First-principles data

According to HSE06-D3(BJ)//r²SCAN+rVV10 with a ωB97M-V cluster correction, the reaction H(g) + H* → H2(g) (abstraction by a radical) at a surface Si atom on H-terminated Si(001)-(2×1) under −3.0% biaxial strain (surface cell area 2.22 nm²) (remark: not checked against measurements) has an E(separated products) − E(separated reactants) of -1.03 eV, a pre-desorption reaction energy, from separated reactants to adsorbed products of -1.09 eV and an energy required to desorb the gaseous product of 0.06 eV.
At the RPBE//r²SCAN+rVV10 level, the etch reaction ZrF4(s) + CH3CN(g) → ZrF4(CH3CN)(g) of bulk solid phase of ZrF₄ (C2/c) (remark: only r2SCAN+rVV10 has a lab check's verdict) shows an energy of the overall reaction per atom removed of -0.09 eV.
According to r²SCAN+rVV10, the reaction Hf(NMe2)4 → Hf(NMe2)3* + NMe2* (Hf(NMe2)4 = tetrakis(dimethylamido)hafnium) at a full inhibitor layer of butanethiol (bound by BuSH → C4H9S* + ½ H2; 5.6 per nm²), less one molecule per cell, on pristine Cu(110) (1.08 nm² surface unit cell) (remark: not checked against measurements; a surface atom is drawn up, over an unknown barrier; from a constrained structure, not a true saddle; the inhibitors move aside, over an unknown barrier) has an ETS relative to the separated reactants of 2.76 eV and a ΔE‡ (from the adsorbed state) of 3.56 eV.
According to DFT-r2SCAN, an O atom (bonded to 2 Ga and 1 Zn; 3.15 Å from the defect) at an O vacancy (charge +2; the missing O was bonded to 1 In, 1 Ga and 1 Zn; nearest metals Zn at 2.3 Å, Zn at 2.8 Å, Ga at 3.0 Å, Ga at 3.0 Å and In at 3.2 Å) in a-InGaZnO₄ obtained at a quenching rate of 3 K ps⁻¹ (remark: such values missed their lab check; a learned potential made the glass) has a nuclear quadrupole coupling constant C_Q of ¹⁷O of -4.80 MHz and a quadrupolar asymmetry parameter ηQ of 0.60.
According to r²SCAN+rVV10, P21/c-phase ZrO₂ with 3.12% of cation sites La, 3.12% of cation sites Gd and 1.56% of O sites vacant to compensate charge (fully relaxed, single Zr₃₀LaGdO₆₃ SQS) (remark: not checked against measurements) has a total energy difference with respect to the polar Pca2_1 polymorph of -15.4 meV per formula unit.
At the TASK level, interstitial H near SiO₂ on polar GaN faces (depth 5.0 Å in GaN from interface 1 between Ga-face (0001) GaN and SiO₂, coordinated by 1 N at q = +1, by 3 Ga at q = -1) (remark: one site in one model; the same calculation in HSE06 missed its lab check) shows an ε(+1/-1) − E_VBM, GaN of 2.40 eV.
At the DFT-r2SCAN level, Mg at the Σ13 (510) symmetric tilt grain boundary about [001] in bcc Mo (areal solute density 1/0.76 nm⁻²) (remark: not checked against measurements) shows an energy change on moving the solute from a substitutional site in bulk Mo to its most stable site on either fracture surface of -2.31 eV.
At the ωB97M-V//ωB97X-D3(BJ) level, gaseous FeCp(SiH3)(CO)2⁺ (cation of: dicarbonyl(cyclopentadienyl)(silyl)iron) shows a spin multiplicity of the ground state of 2.
At the LAK on r²SCAN geometries level, an In atom (bonded to 5 O; to 4 O without the defect; 3.93 Å from the defect) at an O vacancy holding one H (charge -1; as H on metal; the missing O was bonded to 2 In and 1 Zn; nearest metals In at 1.9 Å, Zn at 2.1 Å, In at 2.2 Å, In at 3.2 Å and Zn at 3.6 Å) in amorphous In-Zn oxide (In:Zn = 1:1) (remark: such values missed their lab check, which had only other elements; a learned potential made the glass; the structure isn't a minimum in HSE06; it may ionize in a larger cell; metals trap two of the electrons, and in HSE06 such forms are almost never as stable as charge +1) shows a ¹¹⁵In C_Q of -301 MHz.
According to optB88-vdW//rev-vdW-DF2, Al(N(CH₃)₂)2Cl on Al-terminated Al₃Ta(110) (remark: the same calculation in rev-vdW-DF2 missed its lab check on binding energies) has a G_ads (harmonic), 10 Pa, 200 °C of -1.54 eV, a G_ads (harmonic), 10 Pa, 300 °C of -1.22 eV and a G_ads (harmonic), 10 Pa, 400 °C of -0.90 eV.
At the r²SCAN+rVV10 level, COS adsorbed on bare C54-TiSi2(001) (coverage 0.64 per nm², intact) (remark: partly dissociated, with a bond stretched by over 18%; the thin slab distorts; the surface is metastable, as it has a lower form) shows a largest change in C-O bond length on adsorption of 0.156 Å.
At the r²SCAN with semicore states level, an O atom (bonded to 1 Ga and 2 Zn at 1.80 to 1.94 Å) in amorphous oxide with a metal composition of In:Ga:Zn = 1:1:2 (non-defective cell, melt-quench realization 1) (remark: such values missed their lab check; a learned potential made the glass) shows a nuclear quadrupole coupling constant C_Q of ¹⁷O of 4.64 MHz.
According to r²SCAN + one-dimensional multiphonon theory with HSE06 coupling, Hf on C's site in C (Fd-3m) (net spin 1 μB at charge +1 and 0 μB at charge 0) (remark: the carrier changes its orbital on the way; from an extrapolated curve; such values missed their lab check badly, and real capture can be far faster) has a hole capture cross section by direct multiphonon emission at 300 K for the defect in charge state 0 of 1.1e-14 cm².
According to binary-encounter-Bethe (BEB) theory on Hartree-Fock orbitals with an ωB97M-V threshold, gaseous IrI2 (name: iridium diiodide) (remark: not checked against measurements; Hartree-Fock's electronic state may differ from DFT's) has a total electron impact ionisation cross-section at 10 eV of 0.162 Å², a total electron impact ionisation cross-section at 12 eV of 1.35 Å², a total electron impact ionisation cross-section at 15 eV of 4.09 Å², a total electron impact ionisation cross-section at 20 eV of 7.90 Å², a total electron impact ionisation cross-section at 30 eV of 12.2 Å² and a total electron impact ionisation cross-section at 50 eV of 14.9 Å².
At the PW6B95-D3(BJ)//ωB97X-D3(BJ) level, the gas-phase oxidative addition Co(CH2CHCH2)(CO)2 + SiH2Cl2 → CoH(CH2CHCH2)(SiHCl2)(CO)2 (remark: the same calculation in ωB97M-V missed its lab check on transition metals' reaction enthalpies; a species has a lower, rearranged form; the bond is only partly broken in the product) shows a heat of reaction ΔH at 298 K of -38.5 kJ mol⁻¹.
According to ωB97M-V/SMD//B3LYP-D4, Si-O bond breaking by H₂SO₄ in the water-solvated Si(CH₃)₃-OSiH₃ cluster model of a low-permittivity organosilicate (extra explicit H2O: 3, etchant: 1 mol/L, preassociated, pathway: direct, no adduct) (remark: this method missed its lab check) has an electronic energy change on forming the reactant complex from the isolated reactants of -41.6 kJ mol⁻¹, an electronic energy of the transition state relative to the separated reactants (Si-O forms, Si-O breaks and 2 H transfers) of 32.1 kJ/mol and an electronic energy change from the isolated reactants to the product complex of -34.0 kJ mol⁻¹.